Ru2GeSi (P4/mmm, no. 123) / PET-OMat-S (machine-learned potential) / volume 13.3 Å³ per atom
AlIn3As2Sb2 (Fmm2, no. 42) / PBE / volume 31.5 Å³ per atom
SnGe3S7Se (P3m1) / PET-OMAD-S+D3(BJ) (machine-learned potential) / volume 19.2 Å³ per atom
Sn3Si8Ge (P31m, no. 157) / r²SCAN / volume 23.7 Å³ per atom
In2NAs (R3m, no. 160) / PBEsol / volume 21.3 Å³ per atom
Cs4PbCl6 (R-3c, no. 167) / PET-MAD-S 1.6+D3(BJ) (machine-learned potential) / volume 37.3 Å³ per atom
Sr2TiSnO6 (I4/m, no. 87) / MACE-MPA-0 (machine-learned potential) / volume 12.9 Å³ per atom
CdSnP2 (R3m, no. 160) / MACE-MPA-0 (machine-learned potential) / volume 26.5 Å³ per atom
In2Te2S (Cm) / PBE / volume 34.7 Å³ per atom
Ta3Si3C5 (Cm, no. 8) / PBEsol / volume 10.5 Å³ per atom
AgAlSSe (Cc) / PET-OMAD-S+D3(BJ) (machine-learned potential) / volume 21.5 Å³ per atom
Fe2PdCo3Ni3 (P31m, no. 157) / PET-OMat-S (machine-learned potential) / volume 11.2 Å³ per atom